YHO (space group Pnma) by r2SCAN => stabilisation energy of the self-trapped hole relative to the delocalised hole 0.29 eV, hole polaron level above the VBM 2.56 eV